First-principles data

As1 Hg1 Li1 Mg1 (F-43m)
functional: hybrid DFT (HSE06)
density: 6.624 g/cm³
mean distance to the nearest neighbour: 2.923 Å
lattice constant a: 6.751 Å
mean distance from the As site to its 8 nearest neighbours: 2.923 Å

rock-salt ZrC (Fm-3m), -1% uniaxial strain along [111]
functional: DFT (r2SCAN)
lattice constant a: 4.702 Å
density: 6.595 g/cm³
mean distance to the nearest neighbour: 2.351 Å
shortest distance from C to its first shell of neighbours: 2.351 Å
longest distance from C to its first shell of neighbours: 2.351 Å
mean transverse strain: 0.211 %
experimental value: unstrained ZrC (cubic, Fm-3m): density 6.73 g/cm³ (293 K); unstrained ZrC (fcc, Fm-3m): a = 4.68 Å (pyrolytic deposit)

ordered TiSi0.5Ge1.5 (P3m1), with the lattice vectors of Sn2SiGe3
functional: hybrid DFT (HSE06)
computed band gap: 0.9 eV

Cs2KMoBrF5 (I4mm), -1.5% biaxial strain in the (001) plane
functional: r²SCAN+D3(BJ)-ATM
net moment: 0.3 μB/atom

Hf2 Ru1 Ti2 (R-3m)
functional: MACE-MPA-0 (machine-learned potential)
lowest optical phonon at the zone centre (negative if imaginary): 87.95 cm⁻¹

Ge1 O4 Ti1 (I-4m2), (001) biaxial strain, ε = +2%
functional: PET-OMAD-S (machine-learned potential)
mean lattice thermal conductivity at 300 K: 14.65 W/(m K)
lattice thermal conductivity across the c axis at 300 K: 15.63 W/(m K)
lattice thermal conductivity along the c axis at 300 K: 12.69 W/(m K)
mean lattice thermal conductivity at 300 K with a single isotope of each element: 14.83 W/(m K)

ordered Cs2.5Rb0.5Au2I (C2/m)
functional: r²SCAN+D3(BJ)-ATM+SOC
energy of mixing from Cs3Au2I and Rb3Au2I in the Immm structure: -0.311 meV/atom

Cs2 Te5 (C2/m)
functional: DFT-PBEsol
bulk modulus: 18 GPa

ordered Sc0.5Al0.5N (P3m1), 10 GPa
functional: DFT-PBEsol
volume: 11 Å³/atom

Ta2Nb2Pt (Cm)
functional: r²SCAN+SOC
density of states within about 0.2 eV of the Fermi level: 0.753 states/eV per atom

Cu1 Ga1 Mg4 (I422)
functional: DFT (r2SCAN)
volume: 19 Å³/atom

LaCuGa2Al4 (P4/mmm)
functional: PET-MAD-S 1.6 (machine-learned potential)
remark: without LO-TO splitting
top optical phonon: 345 cm-1

Pd3 Si1 (Pm-3m)
functional: DFT (r2SCAN)
density: 10.18 g/cm³
mean distance to the nearest neighbour: 2.716 Å
lattice constant a: 3.841 Å
mean distance from the Pd site to its 12 nearest neighbours: 2.716 Å
experimental value: Pd3 Si1 (Pnma): density 10.118 g/cm³ (X-ray)

As2 S1 Zr2 (I4/mmm)
functional: rSCAN
volume: 33 Å³/atom

Hf1 Zn3 Zr2 (P4/mmm)
functional: hybrid DFT (HSE06)
elastic constant C33: 149.8 GPa
elastic constant C44: 84.61 GPa
Poisson's ratio (Hill average): 0.294
longitudinal speed of sound in a polycrystal: 4.692 km/s
transverse speed of sound in a polycrystal: 2.533 km/s
elastic Debye temperature: 319.3 K

C2 Co4 Cu1 Fe1 Sc2 (I4/mmm), 8 GPa
functional: DFT (LDA)
density of states within about 0.2 eV of the Fermi level: 0.569 states/eV per atom